Relaxed structures from a DFT study of these cases, among others:
- the reaction HCl(g) → HCl(surface, split or whole) on GaN(0001), with OH on three in four of the top Ga atoms and H2O on the rest, after adsorbing 1.0 HCl per nm²
- the removal of one surface atom as NH3(g) on GaN(0001), with OH on three in four of the top Ga atoms and H2O on the rest, after adsorbing 1.0 HCl per nm²
- the reaction HCl(g) → HCl(surface, split or whole) on GaN(0001), with OH on three in four of the top Ga atoms and H2O on the rest, after adsorbing 1.9 HCl per nm²
- the removal of one surface atom as NH3(g) on GaN(0001), with OH on three in four of the top Ga atoms and H2O on the rest, after adsorbing 1.9 HCl per nm²
- the reaction HCl(g) → HCl(surface, split or whole) on GaN(0001), with OH on three in four of the top Ga atoms and H2O on the rest, after adsorbing 3.8 HCl per nm²
- the removal of one surface atom as GaCl3(g) on GaN(0001), with OH on three in four of the top Ga atoms and H2O on the rest, after adsorbing 3.8 HCl per nm²
- the removal of one surface atom as NH3(g) on GaN(0001), with OH on three in four of the top Ga atoms and H2O on the rest, after adsorbing 3.8 HCl per nm²
- the reaction HCl(g) → HCl(surface, split or whole) on GaN(0001), with OH on three in four of the top Ga atoms and H2O on the rest, after adsorbing 5.7 HCl per nm²

They can include metastable forms and reference structures, such as a clean host or a free molecule. Learned potentials proposed many of the starting structures, and made any amorphous part.

The surface at one coverage (Cl8Ga48H32N48O12), relaxed in r2SCAN+rVV10 with the first 57 atoms held:
148
Lattice="11.0056 0 0 -5.5028 9.5311 0 0 0 31" pbc="T T F"
H 1.828 0.011 2
H -0.904 1.588 2.001
H 1.827 3.166 2.001
H 7.331 3.188 2
H 4.599 4.765 2.001
H 7.33 6.343 2
H 1.828 6.365 2.001
H -0.904 7.942 2.001
H 1.828 9.52 2.001
N 7.339 0.003 3.021
N 4.586 1.588 2.954
N 10.085 1.588 3.021
N 1.836 3.18 3.021
N 7.339 3.174 3.02
N -0.917 4.766 2.954
N 4.582 4.765 3.021
N -3.667 6.357 3.02
N 1.836 6.351 3.021
N -0.921 7.942 3.021
N 4.586 7.943 2.954
N -3.667 9.528 3.02
Ga 3.708 0.068 3.604
Ga 0.917 1.588 3.64
Ga 6.341 1.589 3.604
Ga 3.708 3.109 3.604
Ga -1.795 3.245 3.604
Ga 0.839 4.766 3.604
Ga 6.42 4.765 3.64
Ga -1.795 6.286 3.604
Ga 3.708 6.422 3.604
Ga 0.917 7.943 3.641
Ga 6.342 7.943 3.604
Ga 3.708 9.463 3.603
N 3.668 0 5.56
N 9.171 0 5.56
N 0.917 1.589 5.56
N 6.42 1.589 5.56
N -1.834 3.177 5.56
N 3.668 3.177 5.56
N 0.917 4.766 5.56
N 6.42 4.766 5.56
N -1.834 6.354 5.56
N 3.668 6.354 5.56
N -4.586 7.943 5.56
N 0.917 7.943 5.56
Ga 1.834 0 6.198
Ga 7.337 0 6.198
Ga -0.917 1.589 6.198
Ga 4.586 1.589 6.198
Ga 1.834 3.177 6.198
Ga 7.337 3.177 6.198
Ga -0.917 4.766 6.198
Ga 4.586 4.766 6.198
Ga -3.669 6.354 6.198
Ga 1.834 6.354 6.198
Ga -0.917 7.943 6.198
Ga 4.586 7.943 6.198
N 1.837 0.007 8.128
N 4.592 1.595 8.146
N 10.084 1.589 8.131
N 1.84 3.175 8.135
N 7.338 3.18 8.141
N -0.912 4.758 8.137
N 4.585 4.765 8.144
N 7.339 6.345 8.136
N -0.916 7.941 8.14
N 4.592 7.944 8.133
N 1.826 6.367 8.173
N 1.822 9.52 8.151
Ga -4.569 7.938 8.745
Ga 3.674 0.002 8.774
Ga 9.169 0 8.776
Ga 0.91 1.592 8.774
Ga 6.426 1.594 8.796
Ga -1.831 3.179 8.795
Ga 3.668 3.174 8.804
Ga 0.918 4.757 8.778
Ga 6.424 4.769 8.78
Ga -1.833 6.343 8.836
Ga 3.672 6.361 8.761
Ga 0.894 7.945 8.824
N 3.66 0.021 10.714
N 9.172 0.001 10.699
N 0.901 1.586 10.696
N 6.434 1.599 10.744
N 9.173 3.166 10.743
N 0.885 4.626 10.718
N 6.38 4.682 10.726
N -1.821 6.333 10.719
N 3.804 6.372 10.704
N -4.587 8.02 10.683
N 3.678 3.167 10.753
N 0.809 8.073 10.819
H -4.017 7.245 11.031
H 6.956 5.445 11.088
H 2.882 6.374 11.13
H 1.31 5.441 11.15
H 1.247 7.253 11.23
Ga 1.84 0.052 11.321
Ga 7.372 0.058 11.407
Ga -0.909 1.586 11.377
Ga 4.605 1.577 11.389
Ga 1.851 3.103 11.438
Ga 7.365 3.152 11.424
Ga 4.585 4.733 11.431
Ga -0.986 4.788 11.37
Ga -1.094 7.917 11.386
Ga 4.613 7.997 11.387
O 1.857 0.014 13.176
O 9.96 1.267 13.179
O 1.663 2.664 13.194
O 4.686 8.068 13.204
O 7.559 0.026 13.25
O -1.362 7.801 13.296
H 8.378 0.514 13.501
H 1.86 0.964 13.472
Cl -0.55 4.902 13.531
Cl 4.168 4.948 13.538
H -1.278 6.836 13.49
H 4.715 9.014 13.461
Cl 4.653 1.406 13.553
Cl 7.396 3.44 13.561
H -0.605 1.927 13.73
H 5.88 7.496 13.719
H 2.064 3.272 13.828
H 1.899 8.414 13.835
O 6.799 7.076 14.022
H 0.612 7.421 14.164
O 1.58 7.407 14.226
Ga -2.837 8.324 14.452
H 6.606 6.409 14.751
H 6.744 1.024 15.021
O -2.124 6.785 15.643
O 6.9 1.203 15.958
H 4.669 3.357 15.995
Ga 2.087 6.859 15.993
Cl 2.639 0.174 16.107
H -2.867 6.281 16.07
Cl 2.017 4.718 16.162
O 6.559 5.708 16.206
H 5.993 2.602 16.315
H 6.193 4.758 16.285
H -1.48 7.057 16.323
H 6.567 0.426 16.428
Cl 3.966 7.822 16.403
O 5.478 3.422 16.512
H 5.929 6.255 16.696
Cl 0.466 7.768 17.18

The surface at one coverage (Cl8Ga48H32N48O12), relaxed in r2SCAN+rVV10 with the first 57 atoms held:
148
Lattice="11.0056 0 0 -5.5028 9.5311 0 0 0 31" pbc="T T F"
H 1.828 0.011 2
H -0.904 1.588 2.001
H 1.827 3.166 2.001
H 7.331 3.188 2
H 4.599 4.765 2.001
H 7.33 6.343 2
H 1.828 6.365 2.001
H -0.904 7.942 2.001
H 1.828 9.52 2.001
N 7.339 0.003 3.021
N 4.586 1.588 2.954
N 10.085 1.588 3.021
N 1.836 3.18 3.021
N 7.339 3.174 3.02
N -0.917 4.766 2.954
N 4.582 4.765 3.021
N -3.667 6.357 3.02
N 1.836 6.351 3.021
N -0.921 7.942 3.021
N 4.586 7.943 2.954
N -3.667 9.528 3.02
Ga 3.708 0.068 3.604
Ga 0.917 1.588 3.64
Ga 6.341 1.589 3.604
Ga 3.708 3.109 3.604
Ga -1.795 3.245 3.604
Ga 0.839 4.766 3.604
Ga 6.42 4.765 3.64
Ga -1.795 6.286 3.604
Ga 3.708 6.422 3.604
Ga 0.917 7.943 3.641
Ga 6.342 7.943 3.604
Ga 3.708 9.463 3.603
N 3.668 0 5.56
N 9.171 0 5.56
N 0.917 1.589 5.56
N 6.42 1.589 5.56
N -1.834 3.177 5.56
N 3.668 3.177 5.56
N 0.917 4.766 5.56
N 6.42 4.766 5.56
N -1.834 6.354 5.56
N 3.668 6.354 5.56
N -4.586 7.943 5.56
N 0.917 7.943 5.56
Ga 1.834 0 6.198
Ga 7.337 0 6.198
Ga -0.917 1.589 6.198
Ga 4.586 1.589 6.198
Ga 1.834 3.177 6.198
Ga 7.337 3.177 6.198
Ga -0.917 4.766 6.198
Ga 4.586 4.766 6.198
Ga -3.669 6.354 6.198
Ga 1.834 6.354 6.198
Ga -0.917 7.943 6.198
Ga 4.586 7.943 6.198
N 1.819 0.007 8.139
N 4.588 1.58 8.135
N 10.082 1.588 8.148
N 1.837 3.18 8.141
N 7.336 3.182 8.138
N -0.911 4.757 8.135
N 4.591 4.763 8.141
N 1.838 6.357 8.136
N -0.917 7.939 8.136
N 4.588 7.941 8.148
N 1.837 9.525 8.142
N -3.669 6.366 8.155
Ga -1.842 9.519 8.746
Ga 0.909 1.602 8.785
Ga 6.424 1.588 8.772
Ga -1.836 3.185 8.799
Ga 3.675 3.168 8.779
Ga 0.917 4.775 8.794
Ga 6.429 4.776 8.775
Ga -1.827 6.347 8.807
Ga 3.671 6.354 8.799
Ga 0.909 7.935 8.768
Ga 6.415 7.947 8.803
Ga 3.672 9.523 8.804
O -1.753 6.309 10.623
N 3.6 0.054 10.676
N 0.89 1.637 10.732
N 6.428 1.581 10.716
N 3.683 3.139 10.722
N 6.385 4.685 10.713
N 0.926 4.774 10.74
N 3.679 6.34 10.734
N 0.998 7.929 10.709
N -1.845 3.198 10.75
N -4.652 8.064 10.762
N 3.666 9.527 10.755
H -1.56 8.695 11.043
H 6.921 5.46 11.11
H 0.043 7.813 11.054
H -4.09 7.316 11.177
Ga 4.622 1.566 11.347
Ga 1.836 3.189 11.334
Ga 7.344 0.011 11.353
Ga 1.799 0.082 11.407
Ga 10.07 1.611 11.374
Ga 7.35 3.15 11.406
Ga -0.943 4.841 11.365
Ga 4.573 4.757 11.371
Ga 1.86 6.318 11.416
Ga 4.54 7.927 11.494
O 7.2 0.074 13.209
O 2.219 0.332 13.16
O 4.593 1.209 13.202
O 2.171 3.421 13.182
O 4.313 4.635 13.19
O 1.865 6.575 13.24
H 3.114 3.885 13.332
O 4.258 7.832 13.281
H 3.64 0.899 13.363
H 2.725 7.034 13.429
Cl -0.866 4.93 13.514
Cl -3.773 6.6 13.507
H 8.043 0.291 13.644
Cl -0.855 1.492 13.555
Cl 7.105 3.2 13.567
H 5.081 4.265 13.654
H 1.528 0.21 13.828
H 0.649 7.426 13.783
H 1.935 2.829 13.947
O -0.151 7.951 14.136
Ga 5.67 0.268 14.443
Ga 5.434 7.309 14.551
H 1.603 5.481 14.71
H -0.542 7.438 14.926
H -2.204 9.136 15.39
O 1.86 2.322 15.525
O 3.938 0.304 15.616
H 1.107 1.724 15.659
H 2.64 1.757 15.687
N 1.567 5.22 15.713
H 1.565 4.199 15.806
Cl -4.828 8.962 15.848
Cl 4.706 5.894 16.049
Cl 6.886 0.874 16.122
H 0.704 5.641 16.136
H 2.417 5.59 16.149
H 4.161 0.133 16.628
Cl -1.022 6.639 16.604
H -1.013 8.337 17.864
O -1.073 9.308 18.023
H 5.337 0.06 18.185

The surface at one coverage (Cl8Ga48H32N48O12), relaxed in r2SCAN+rVV10 with the first 57 atoms held:
148
Lattice="11.0056 0 0 -5.5028 9.5311 0 0 0 31" pbc="T T F"
H 1.828 0.011 2
H -0.904 1.588 2.001
H 1.827 3.166 2.001
H 7.331 3.188 2
H 4.599 4.765 2.001
H 7.33 6.343 2
H 1.828 6.365 2.001
H -0.904 7.942 2.001
H 1.828 9.52 2.001
N 7.339 0.003 3.021
N 4.586 1.588 2.954
N 10.085 1.588 3.021
N 1.836 3.18 3.021
N 7.339 3.174 3.02
N -0.917 4.766 2.954
N 4.582 4.765 3.021
N -3.667 6.357 3.02
N 1.836 6.351 3.021
N -0.921 7.942 3.021
N 4.586 7.943 2.954
N -3.667 9.528 3.02
Ga 3.708 0.068 3.604
Ga 0.917 1.588 3.64
Ga 6.341 1.589 3.604
Ga 3.708 3.109 3.604
Ga -1.795 3.245 3.604
Ga 0.839 4.766 3.604
Ga 6.42 4.765 3.64
Ga -1.795 6.286 3.604
Ga 3.708 6.422 3.604
Ga 0.917 7.943 3.641
Ga 6.342 7.943 3.604
Ga 3.708 9.463 3.603
N 3.668 0 5.56
N 9.171 0 5.56
N 0.917 1.589 5.56
N 6.42 1.589 5.56
N -1.834 3.177 5.56
N 3.668 3.177 5.56
N 0.917 4.766 5.56
N 6.42 4.766 5.56
N -1.834 6.354 5.56
N 3.668 6.354 5.56
N -4.586 7.943 5.56
N 0.917 7.943 5.56
Ga 1.834 0 6.198
Ga 7.337 0 6.198
Ga -0.917 1.589 6.198
Ga 4.586 1.589 6.198
Ga 1.834 3.177 6.198
Ga 7.337 3.177 6.198
Ga -0.917 4.766 6.198
Ga 4.586 4.766 6.198
Ga -3.669 6.354 6.198
Ga 1.834 6.354 6.198
Ga -0.917 7.943 6.198
Ga 4.586 7.943 6.198
N 1.835 0.017 8.123
N 4.585 1.589 8.146
N 10.085 1.586 8.149
N 1.833 3.184 8.15
N 7.338 3.176 8.141
N -0.909 4.756 8.142
N 4.598 4.764 8.135
N 7.337 6.347 8.136
N 1.83 6.358 8.145
N 4.582 7.947 8.136
N 1.827 9.518 8.14
N -0.919 7.941 8.152
Ga -4.573 7.947 8.726
Ga 0.915 1.593 8.793
Ga 6.425 1.58 8.783
Ga -1.836 3.181 8.801
Ga 3.671 3.185 8.787
Ga 0.915 4.774 8.81
Ga 6.43 4.766 8.785
Ga -1.835 6.346 8.802
Ga 3.672 6.348 8.769
Ga 0.904 7.939 8.803
Ga -1.839 9.525 8.774
Ga 3.657 9.529 8.794
O -1.845 6.257 10.62
N -4.601 8.047 10.64
N 3.597 0.103 10.71
N 0.906 1.616 10.736
N 6.43 1.565 10.721
N 3.675 3.205 10.732
N 6.393 4.673 10.736
N 3.692 6.342 10.7
N 3.657 9.521 10.748
N 9.167 3.181 10.756
N 0.913 4.787 10.782
N 1.014 7.934 10.751
H -4.031 7.29 11.02
H 6.97 5.443 11.082
H 0.082 7.859 11.169
H -1.512 8.802 11.157
Ga 4.608 1.622 11.329
Ga -0.965 4.829 11.345
Ga 4.594 7.927 11.301
Ga 7.343 0.018 11.447
Ga 1.793 0.06 11.425
Ga -0.92 1.592 11.38
Ga 7.352 3.117 11.404
Ga 1.834 3.19 11.382
Ga 4.577 4.784 11.411
Ga 1.895 6.333 11.403
O 4.879 7.682 13.098
O -1.14 8.09 13.052
O 4.764 1.63 13.165
O 7.077 3.059 13.238
O 4.497 4.971 13.245
O 2.275 6.614 13.197
O -3.713 9.164 13.206
O 7.138 0.211 13.28
H -1.213 7.153 13.305
H 5.722 8.088 13.389
H -2.857 8.709 13.358
Cl 10.038 1.471 13.526
Cl -1.118 5.016 13.533
H 3.92 1.801 13.616
Cl 1.968 3.028 13.554
H 7.819 3.41 13.758
H 4.805 4.223 13.794
H 1.563 6.426 13.822
H -0.748 8.541 13.836
H 2.213 9.191 13.854
Ga 4.027 6.519 14.431
Ga 6.287 1.588 14.482
H 1.218 0.118 14.836
O 5.119 3.154 15.294
H 2.77 4.425 15.486
O 2.839 5.397 15.545
Cl 5.992 6.25 15.582
Cl 3.257 8.314 15.586
Cl -0.341 9.528 15.648
N 0.934 0.168 15.836
H 5.675 3.759 15.816
H -0.076 0.32 15.883
H 4.366 2.857 15.898
Cl 7.864 2.143 15.952
H 1.462 0.946 16.293
H -4.368 8.799 16.272
H 2.861 5.585 16.541
Cl 2.676 2.578 16.886
H 2.703 4.489 18.134
O 2.863 5.451 18.11
H 2.105 5.862 18.535
